Calculated properties

Calculations on the (100) surface of InMnF3 [C2/m] (10.8 Å film) with HSE06 (remark: not the ground state) yield a net magnetization of 1.00 μB per atom.
Calculations on Co2Fe3 [P4/mmm] with HSE06 yield a net magnetization of 2.51 μB per atom.
With LDA, we obtain for NiMnSe2 [P-3m1] (remark: doubtful) a net magnetization of 0.77 μB per atom.
Calculations on HgTm [Pm-3m] with PBEsol+U+SOC yield a net magnetization of 0.30 μB per atom.
With r2SCAN+rVV10, we obtain for InCrSe3 [Cmc21] a net magnetization of 0.60 μB per atom.
Calculations on MnB4 [Pnnm] with LDA yield a net magnetization of 0.11 μB per atom.
Calculations on the (100) Mn2CrSrF8 surface [Cmmm] (7.0 Å thick layer) with AM05 (remark: not the ground state) yield a net magnetization of 1.17 μB per atom.
Calculations on PtPdRuO6 [P312] with LDA yield a net magnetization of 0.20 μB per atom.
Calculations on a film, in (001) orientation, of FeAs (ca. 9 Å thick) with GGA-PBEsol (remark: not the ground state; doubtful) yield a net magnetization of 0.35 μB per atom.
Calculations on a film, in (010) orientation, of CoPtGe (~9 Å thick, indexed on the ordered crystal's axes, outermost Co replaced by Ru) with GGA-PBEsol yield a net magnetization of 0.13 μB per atom.
Calculations on Mn6Al2GaB6 [C2/m] with GGA-PBEsol yield a net magnetization of 0.14 μB per atom.
With BEEF-vdW, we obtain for the (100) Sn2Cu2La3 surface [Immm] (10.9 Å thick layer) a net magnetization of 0.15 μB per atom.